First-principles data

Calculations on the ligand transfer F* + BCl3 → Cl* + BFCl2, which hands Cl to a top Zr atom (originally bonded to 6 F; already with 2 Cl in place of as many F) on β-ZrF4 (100) surface (1.54 nm^2 surface supercell) with ωB97M-V//r2SCAN+rVV10 (remark: not checked against measurements) yield an energy of adsorption before the reaction step (negative if bound) of -0.55 eV and an energy change from the separated reactants to the products as adsorbed, desorption not included of 0.30 eV.
Calculations on initially bare (10-10)-oriented AlN after a surface uptake of 2.2 × 10¹⁴ HF/cm² (0.93 nm^2 surface supercell) with r2SCAN+rVV10 yield a ΔE_vac vs. the unmodified surface (referenced to the potential deep in the slab) of 0.81 eV.
With RPBE//rev-vdW-DF2, we obtain for *CH3C(CH)OH → *CH2C(CH)OH + *H over Ru(10-15) a reaction barrier measured from the adsorbed reactant of 0.90 eV.
With HSE06 on r2SCAN geometries, we obtain for an O atom (bonded to 2 In and 2 Zn at 1.98 to 2.22 Å) in amorphous mixed oxide of indium, gallium and zinc in the atomic proportions 4:2:3 (non-defective cell, melt-quench realization 2) (remark: such values missed their lab check; a learned potential made the glass) a ¹⁷O quadrupole coupling C_Q (eQV_zz/h) of 1.62 MHz.